Simulation summary

Formula & Symmetry & Case & Functional & Theoretical bandgap energy [eV] \\
\hline
TiPtSi & F-43m & - & AM05 & 0.9 \\
ordered In0.5Sc0.5N & R3m, rhombohedral & lattice parameters set to InAlN2 values & SCAN & 2.1 \\